DFT results

crystal  space group  system  functional  remark  top optical phonon [cm⁻¹]
pyrochlore scandium disilicate  Fd-3m, cubic  at a pressure of 8 GPa  r2SCAN meta-GGA  without LO-TO splitting  913
Ba2V3O9  P21  +0.75% uniaxial strain along [001]  DFT (PBEsol)  without LO-TO splitting  911
InGaS3  Cmc21, orthorhombic  biaxial ε∥ = +0.75%, (010) plane  r²SCAN+D3(BJ)  without LO-TO splitting  388
Sc2Co3Ga  R-3m, rhombohedral  at a pressure of 10 GPa  HSE06 hybrid DFT  without LO-TO splitting  405
ottemannite (tin sesquisulfide)  -  uniaxial [010] strain of +0.5%  DFT (PBEsol)  without LO-TO splitting  309
HfTa2N  P4/nmm, tetragonal  -  PET-OMat-S (machine-learned potential)  without LO-TO splitting  544
TeSe2  C2, monoclinic  uniaxial [010] strain of -1.6%  r²SCAN+D3(BJ)  without LO-TO splitting  200
LiIBr2  P63/mmc, hexagonal  -  r2SCAN meta-GGA  without LO-TO splitting  257
Na4AuI2Cl  P2/m, monoclinic  -  MACE-MPA-0+D3(BJ) (machine-learned potential)  without LO-TO splitting  201
Ti2CoIr3  R-3m, rhombohedral  -  SevenNet-0 (machine-learned potential)  without LO-TO splitting  358
In6WO12  R-3  -  PET-OMat-S (machine-learned potential)  without LO-TO splitting  775
GaBP2  R3m  +3% biaxial strain in the (0001) plane  DFT (PBEsol)  without LO-TO splitting  719
LiTlHfF6  P312  -  PET-OMat-S (machine-learned potential)  without LO-TO splitting  569
Ba3Sc4O9  R-3  -  MACE-MPA-0 (machine-learned potential)  without LO-TO splitting  687
aluminium vanadate  F-43m, cubic  -  PET-OMAD-S (machine-learned potential)  without LO-TO splitting  1027
VNi2Si2  I4/mmm, tetragonal  -  DFT (PBEsol)  without LO-TO splitting  590
ordered In0.6Ga0.4N  R3m, rhombohedral  -  PET-OMAD-S (machine-learned potential)  without LO-TO splitting  665
ordered HfGe0.25Sn0.75  P-43m, cubic  keeping the Pb4GeSn3 lattice  DFT (PBEsol)  without LO-TO splitting  162
full-Heusler FeCo2Ge  -  uniaxial [110] strain of +2.4%  HSE06 hybrid DFT  without LO-TO splitting  257
CdTiN2  R-3m, rhombohedral  -  DFT (PBEsol)  without LO-TO splitting  611
Au3SeF2  Immm, orthorhombic  -  r2SCAN meta-GGA  without LO-TO splitting  271
magnesium selenide  R3m, rhombohedral  -  PET-OMAD-S (machine-learned potential)  without LO-TO splitting  297
ordered Sr0.5Ca0.5Se0.5Te0.5  R3m, rhombohedral  -  DFT (PBEsol)  without LO-TO splitting  208
InGa3As4  Pmm2  +1% biaxial strain in the (010) plane  DFT (PBEsol)  without LO-TO splitting  256